{"formula": "amorphous In-Ga-Zn-O (In:Ga:Zn = 4:1:1)", "case": "In atom (bonded to 6 O at 2.12 to 2.33 Å), defect-free, melt-quenched sample 2", "xc": "r2SCAN meta-GGA", "remark": "such values missed their lab check, which had only other elements; a learned potential made the glass", "quadrupole coupling constant C_Q of ¹¹⁵In [MHz]": 145, "EFG asymmetry parameter η": 0.55}
{"formula": "In2O3 with an amorphous structure", "case": "In atom (bonded to 6 O; 3.46 Å from the defect) at interstitial H (charge +1; as a hydroxyl; nearest metals In at 2.7 Å, In at 2.8 Å, In at 3.1 Å, In at 3.2 Å and In at 3.2 Å)", "xc": "HSE06 on r2SCAN geometries", "remark": "such values missed their lab check, which had only other elements; a learned potential made the glass; includes a lasting rearrangement of the glass", "quadrupole coupling constant C_Q of ¹¹⁵In [MHz]": -276}
{"formula": "a-InGaZnO4 model prepared by cooling at 3 K/ps", "case": "In atom (bonded to 6 O; to 5 O without the defect; 3.75 Å from the defect) at an O vacancy (charge +2; the missing O was bonded to 1 In, 1 Ga and 1 Zn; nearest metals Ga at 2.2 Å, In at 2.3 Å, Zn at 2.3 Å, Zn at 2.7 Å and Zn at 3.2 Å)", "xc": "LAK on r2SCAN geometries", "remark": "such values missed their lab check, which had only other elements; a learned potential made the glass", "quadrupole coupling constant C_Q of ¹¹⁵In [MHz]": 277}
{"formula": "non-crystalline In-Zn oxide of metal composition In:Zn = 2:1", "case": "In atom (with a share of the trapped electrons; neighbours O at 2.14, 2.26, 2.27 and 2.40 Å; nearest metal In at 2.94 Å; 3.17 Å from the defect) at interstitial H (charge -1; as a hydroxyl; nearest metals In at 2.6 Å, Zn at 2.7 Å, In at 2.7 Å, In at 2.7 Å and Zn at 2.8 Å)", "xc": "r2SCAN meta-GGA", "remark": "such values missed their lab check, which had only other elements; a learned potential made the glass; it may ionize in a larger cell; metals trap two of the electrons, and in HSE06 such forms are almost never as stable as charge +1", "quadrupole coupling constant C_Q of ¹¹⁵In [MHz]": -311, "EFG asymmetry parameter η": 0.20}
{"formula": "amorphous In-Ga-Zn oxide (In:Ga:Zn = 1:1:4)", "case": "In atom (bonded to 5 O; 3.19 Å from the defect) at an O vacancy holding two H (charge +2; as one H on metal and a hydroxyl; the missing O was bonded to 1 Ga and 2 Zn; nearest metals Ga at 1.8 Å, Zn at 1.9 Å, Zn at 2.9 Å, Ga at 3.3 Å and Zn at 3.4 Å)", "xc": "LAK on r2SCAN geometries", "remark": "such values missed their lab check, which had only other elements; a learned potential made the glass", "quadrupole coupling constant C_Q of ¹¹⁵In [MHz]": -242}
{"formula": "amorphous In-Ga oxide (In:Ga = 3:1)", "case": "In atom (bonded to 6 O; 3.85 Å from the defect) at an O vacancy holding two H (charge +2; as one H on metal and a hydroxyl; the missing O was bonded to 2 In and 2 Ga; nearest metals Ga at 2.0 Å, In at 2.2 Å, Ga at 2.2 Å, In at 2.7 Å and Ga at 3.4 Å)", "xc": "LAK on r2SCAN geometries", "remark": "such values missed their lab check, which had only other elements; a learned potential made the glass", "quadrupole coupling constant C_Q of ¹¹⁵In [MHz]": -207}
{"formula": "amorphous In-Ga-Zn oxide (In:Ga:Zn = 1:1:2)", "case": "In atom (bonded to 4 O and 1 H; to 5 O without the defect; 1.90 Å from the defect) at an O vacancy holding two H (charge +2; as one H on metal and a hydroxyl; the missing O was bonded to 2 In and 2 Zn; nearest metals Zn at 1.8 Å, In at 2.1 Å, In at 2.4 Å, Zn at 3.0 Å and Ga at 3.4 Å)", "xc": "r2SCAN meta-GGA", "remark": "such values missed their lab check, which had only other elements; a learned potential made the glass", "quadrupole coupling constant C_Q of ¹¹⁵In [MHz]": 164, "EFG asymmetry parameter η": 0.79}
{"formula": "amorphous In-Ga-Zn oxide (In:Ga:Zn = 3:2:1)", "case": "In atom (bonded to 6 O; 3.79 Å from the defect) at an O vacancy holding one H (charge -1; as H on metal; the missing O was bonded to 2 In and 2 Ga; nearest metals In at 2.0 Å, In at 2.3 Å, Ga at 2.3 Å, Ga at 2.3 Å and In at 2.9 Å)", "xc": "r2SCAN meta-GGA", "remark": "such values missed their lab check, which had only other elements; a learned potential made the glass; it may ionize in a larger cell; metals trap two of the electrons, and in HSE06 such forms are almost never as stable as charge +1", "quadrupole coupling constant C_Q of ¹¹⁵In [MHz]": 215, "EFG asymmetry parameter η": 0.54}